Computed values

With DFT-HSE06, we obtain for ordered Na₀.₂₅Li₀.₇₅AuBr₂ in R3̄m (biaxially strained by +2.4% in the (0001) plane) a strain normal to the (0001) plane of -0.781 %.

Calculations on NbS₂ in R3̄m (biaxially strained by +1.2% in the (0001) plane) with r2SCAN+D3(BJ) yield a strain normal to the (0001) plane of -0.486 %.

With HSE06+D3, we obtain for SnPt₄S₃Se₇ in P3m1 (biaxially strained by -1.5% in the (0001) plane) a strain normal to the (0001) plane of 3.138 %.

Calculations on CeRhIn in P-62m (-0.75% biaxial strain in the (0001) plane) with DFT-r2SCAN yield a strain normal to the (0001) plane of 1.041 %.

With DFT-HSE06, we obtain for ordered Sn₀.₅Si₀.₃₇₅Ge₀.₁₂₅ in P3m1 (biaxially strained by +1.5% in the (0001) plane) a strain normal to the (0001) plane of -0.466 %.

Calculations on 3R delafossite YCuO₂ (biaxially strained by +1% in the (0001) plane) with DFT-HSE06 yield a strain normal to the (0001) plane of -0.599 %.

Calculations on Ti3STe5 in P3m1 (+3% biaxial strain in the (0001) plane) with r2SCAN+D3(BJ) yield a strain normal to the (0001) plane of -2.940 %.

Calculations on K₂TiN₂ in P3̄m1 (biaxially strained by -1.2% in the (0001) plane) with DFT-r2SCAN yield a strain normal to the (0001) plane of 0.226 %.

Calculations on BaScRhO₆ in P3̄1c (biaxially strained by -2% in the (0001) plane) with DFT-r2SCAN yield a strain normal to the (0001) plane of 2.570 %.

With DFT-r2SCAN, we obtain for TaNb₆WC₄ in P3m1 (biaxially strained by -0.5% in the (0001) plane) a strain normal to the (0001) plane of 0.292 %.

With DFT-PBEsol, we obtain for TaMoFe₄ in P3̄m1 (biaxially strained by +2.4% in the (0001) plane) (remark: doubtful) a strain normal to the (0001) plane of -1.582 %.

With DFT-r2SCAN, we obtain for hcp Ru in P63/mmc (-1.6% biaxial strain in the (0001) plane) a strain normal to the (0001) plane of 0.928 %.